Calculated properties

With r2SCAN+rVV10, we obtain for Al4Ge3Sb4SiO24 [Pmm2] a hole DOS mass of 1.45 m0, a closest approach in energy of the next band to the lowest conduction band in the vicinity of the CBM of 1.61 eV, a vertical energy gap from the conduction band edge to the next band up of 1.74 eV, a smallest separation ΔE_min to the next band for near-edge hole states of 0.45 eV, a hole effective mass in the lightest direction of 1.31 m0 and a mh* along the heaviest direction of 2.06 m0.